Calculated properties

| Compound | Symmetry | Case | Theory | Remark | Result | experimental value |
|---|---|---|---|---|---|---|
| gamma-TeO2 | P212121 | -3.6% uniaxial strain along [100], other dimensions held | HSE06+BSE | - | n at 589 nm including e–h interaction 2.452 | unstrained TeO2 (phase not stated): refractive index = 2.26 (single crystal, at 630 nm, anomalous Bragg diffraction geometry) |
| intermetallic Ca₂Mg₃Pd₂ | C2/m | +2% biaxial strain in the (001) plane, other dimensions held | PET-OMat-S (machine-learned potential) | without LO-TO splitting | highest phonon wavenumber at q = 0 (without LO–TO splitting) 257 cm⁻¹ | - |
| magnesium cadmium zinc oxide (Mg₄CdZnO₆) | P2/m | - | DFT-r2SCAN | without LO-TO splitting | highest phonon wavenumber at q = 0 (without LO–TO splitting) 629 cm⁻¹ | - |
| SnSi7C2Ge6 | Imm2 | - | DFT-HSE06 | - | volume per atom 19.0 Å³ per atom | - |